crystal; space group; case; theory; remark; result
YClBr2; #12; 2D form, 1 layer; r2SCAN+D3(BJ); -; valence band maximum below the vacuum level 7.96 eV
Zr3GaN; #63; -; r2SCAN; -; DOS within ~0.2 eV of EF 0.531 states/eV per atom
MgCd5Zn6S9Se3; Cm; close pair; r2SCANh; doubtful: it includes the strain energy of another functional's geometry; energy change ΔE on forming the pair from isolated defects 0.021 eV
Ag9Cu; #123; -; MS0; doubtful: it includes the strain energy of another functional's geometry; ΔEf 0.02 eV per atom
Co4NiAl5(110) surface; #123; 8.0 Å film; r2SCAN; -; surface energy σ 2.27 J m-2
TiWCu(100) surface; #129; 7.8 Å film; r2SCAN+D3(BJ); -; work function Φ 3.87 eV
Ni3Cu4; C2/m; (100) surface, 10.8 Å film; r2SCAN; -; "DOS within ~0.2 eV of EF 0.743 states/eV per atom; electron spin polarization in an energy window around EF -50.33 %; largest single-site spin moment (m_max) 0.810 μB"
ordered Cd0.25Hg0.5Zn0.25S(11-20) surface; #156; 10.1 Å film; HSE06; -; surface energy σ 0.24 J m-2
α-SrTa2O6; -; Br dopant on an O site (site 2 of 4), 1 in 24; r2SCAN+D3(BJ)-ATM; -; "net spin magnetic moment per cell 0.906 μB; largest single-site spin moment (m_max) 0.148 μB"
La2Pt3Ga4Al; #115; Hf dopant on a La site, 1 in 8; rev-vdW-DF2; -; DOS within ~0.4 eV of EF 0.534 states/eV per atom
ordered AlSb0.75P0.25; #215; Si dopant on a Sb site, 1 in 24; PBEsol; -; "calculated largest Eg near the Fermi energy 0.790 eV; calculated occupied-unoccupied gap 0.000 eV"
WMoSSe3; Pm; -; PET-MAD-S 1.6+D3(BJ) (machine-learned potential); -; bulk modulus 48 GPa
SrRuPF; #129; -; SG4; -; DOS within ~0.2 eV of EF 0.300 states/eV per atom
HfZrVSe6; #146; -; HISS; -; largest single-site spin moment (m_max) 1.863 μB
RuCuO4; -; slab model of the (010) surface, about 9 Å thick ({100} on the underlying tetragonal axes), with Se for the outermost O; SCAN+rVV10; -; work function Φ 5.82 eV
La2ScTiO6; #14; -; HSE06; -; total magnetic moment per atom 0.10 Bohr magnetons per atom